At the r2SCAN+rVV10 level, the reaction MoCp2H2 → C10H11Mo* + H* (by C-H scission; MoCp2H2 = bis(cyclopentadienyl)dihydridomolybdenum) at a full inhibitor layer of bis(dimethylamino)dimethylsilane (bound by SiMe2(NMe2)2 → SiC6H17N2* + ½ H2; 2.0 per nm²) on bare molybdenum(110) (1.54 nm² surface unit cell) (remark: the inhibitors move aside, over an unknown barrier) shows a reacting C-H distance at the transition state of 1.49 Å, a reacting H-Mo distance at the transition state of 1.82 Å and a reacting C-Mo distance at the transition state of 2.21 Å.
At the r2SCAN+rVV10 level, the reaction RuCpEt(CO)2 → C9H9O2Ru* + H* (by C-H scission; RuCpEt(CO)2 = dicarbonyl(cyclopentadienyl)(ethyl)ruthenium) at a full inhibitor layer of acetylacetone (enol) (bound by Hacac → C5H7O2* + ½ H2; 2.5 per nm²), less one molecule per cell, on bare ruthenium(0001) (1.57 nm² surface unit cell) shows a reacting C-H distance at the transition state of 1.32 Å, a reacting H-Ru distance at the transition state of 1.73 Å and a reacting C-Ru distance at the transition state of 2.21 Å.
According to r2SCAN+rVV10, the reaction Ru(EtCp)2 → C14H17Ru* + H* (by C-H scission; Ru(EtCp)2 = bis(ethylcyclopentadienyl)ruthenium) at a full inhibitor layer of methanethiol (bound by MeSH → CH3S* + ½ H2; 6.1 per nm²), less one molecule per cell, on bare copper(111) (1.48 nm² surface unit cell) (remark: an unconfirmed saddle; the inhibitors move aside, over an unknown barrier) has a reacting C-H distance at the transition state of 1.70 Å, a reacting H-Cu distance at the transition state of 1.55 Å and a reacting C-Cu distance at the transition state of 2.05 Å.
According to r2SCAN+rVV10, the reaction Hf(OiPr)4 → C12H27HfO4* + H* (by C-H scission; Hf(OiPr)4 = tetraisopropoxohafnium) at a full inhibitor layer of butanethiol (bound by BuSH → C4H9* + S* + ½ H2; 2.7 per nm²) on bare tungsten(110) (1.48 nm² surface unit cell) (remark: an unconfirmed saddle) has a reacting C-H distance at the transition state of 1.42 Å, a reacting H-W distance at the transition state of 1.83 Å and a reacting C-W distance at the transition state of 2.47 Å.